Calculated properties

r2SCAN predicts that YRhCu4 in F-43m has a density of 8.73 g/cm³, an energy above competing phases of 57 meV/atom, a cohesive energy of 4.45 eV/atom and a states at Fermi level of 0.57 per eV per atom.
PBE predicts that a (010)-oriented surface of Ba2AgGe2 in Cmcm has a work function of 1.92 eV.